Computed values

| Crystal | Case | Method | Remark | Result |
|---|---|---|---|---|
| the reaction CH3OH* → CH3O* + H* on Rh(111) precovered with 11.9 F per nm² | 1.01 nm² cell | harmonic transition-state theory on r2SCAN+rVV10//rev-vdW-DF2 | the same calculation in rev-vdW-DF2 missed its lab check on clean surfaces' barriers; the slab's lower magnetic state isn't used | decadic logarithm of the forward rate coefficient in s⁻¹ at 200 °C -8.1; decadic logarithm of the forward rate coefficient in s⁻¹ at 300 °C -4.3; decadic logarithm of the forward rate coefficient in s⁻¹ at 400 °C -1.6; log₁₀(k_−1/s⁻¹), reverse step, per site with θ = 1 for each reacting adsorbate, T = 300 °C 7.8; log10 of the probability of reaction per impinging gas molecule at 300 °C, provided the layer does not block it -7.7 |
| the reaction Ir(MeCp)(cod)* + O* → Ir(MeCp)* + cyclo[CH(O)CH2CH2CHCHCH2CH2CH]* on Ir(111) precovered with 5.0 O per nm² | 1.61 nm² cell, cod: 1,5-cyclooctadiene | harmonic transition-state theory on RPBE//rev-vdW-DF2 | DFT didn't follow the whole path; may be too fast, as any rise to the separated fragments isn't counted | log10 of the forward rate constant in s⁻¹ at 200 °C, per site at unit coverages -8.9; log10 of the forward rate constant in s⁻¹ at 300 °C, per site at unit coverages -4.8; log10 of the forward rate constant in s⁻¹ at 400 °C, per site at unit coverages -1.9 |
| reaction MoO2(acac)2* → MoO2(acac)* + acac* on Mo(321) precovered with 5.4 Al per nm² | 1.67 nm² cell, acac: acetylacetonate | harmonic transition-state theory on optB88-vdW//rev-vdW-DF2 | the same calculation in rev-vdW-DF2 missed its lab check on clean surfaces' barriers; the barrier may be too high, as the path starts above the reactants' lowest state; may be too fast, as any rise to the separated fragments isn't counted | decadic logarithm of the forward rate coefficient in s⁻¹ at 200 °C 4.8; decadic logarithm of the forward rate coefficient in s⁻¹ at 300 °C 6.6; decadic logarithm of the forward rate coefficient in s⁻¹ at 400 °C 7.8; reactive sticking coefficient at 300 °C (log10) 0.0 |
| reaction Ru(Me-amd)2(CO)2* → Ru(Me-amd)(CO)2* + Me-amd* on Ru(10-15) precovered with 5.9 NH per nm² | 1.69 nm² cell, Me-amd: N,N'-dimethylacetamidinate | harmonic transition-state theory on RPBE//rev-vdW-DF2 | the layer rearranges into a higher form than its reference, and a lower one may exist; the search may have missed a lower arrangement of the layer; may be too fast, as any rise to the separated fragments isn't counted; the reactant is unbound in this method, so this means little | decadic logarithm of the forward rate coefficient in s⁻¹ at 200 °C 11.4; decadic logarithm of the forward rate coefficient in s⁻¹ at 300 °C 11.7; decadic logarithm of the forward rate coefficient in s⁻¹ at 400 °C 11.8 |
| reaction Al(CH3CH(CH2)CH3)2(acac)* → Al(CH3CH(CH2)CH3)(acac)* + CH3CH(CH2)CH3* on Al/Cu-terminated θ-CuAl2(101) | acac: acetylacetonate | harmonic transition-state theory on optB88-vdW//rev-vdW-DF2 | the same calculation in rev-vdW-DF2 missed its lab check on barriers | decadic logarithm of the forward rate coefficient in s⁻¹ at 200 °C 7.6; decadic logarithm of the forward rate coefficient in s⁻¹ at 300 °C 8.6; decadic logarithm of the forward rate coefficient in s⁻¹ at 400 °C 9.2; log₁₀(k_−1/s⁻¹), reverse step, per site with θ = 1 for each reacting adsorbate, T = 300 °C 1.4; reactive sticking coefficient at 300 °C (log10) -0.3 |
| reaction Ni(CH2CHCH2)(Cp)* → Ni(Cp)* + CH2CHCH2* on Al/Ni-terminated NiAl(110) precovered with 2.1 CH3CH(CH2)CH3 per nm² | 0.94 nm² cell | harmonic transition-state theory on optB88-vdW//rev-vdW-DF2 | the same calculation in rev-vdW-DF2 missed its lab check on clean surfaces' barriers; the path may rise further; only an estimate, as no saddle converged; may be too fast, as any rise to the separated fragments isn't counted | decadic logarithm of the forward rate coefficient in s⁻¹ at 200 °C 4.9; decadic logarithm of the forward rate coefficient in s⁻¹ at 300 °C 6.2; decadic logarithm of the forward rate coefficient in s⁻¹ at 400 °C 7.0; log10 of the probability of reaction per impinging gas molecule at 300 °C, provided the layer does not block it -3.5 |